First-principles data

Q: What does rev-vdW-DF2 give for gaseous W(C5H4tBu)2H2 (from the crystal with space group P-1, 2 formula units per primitive cell, hypothetical packing copied from the Mo analogue)?
A: The lowest harmonic frequency is 30 cm-1.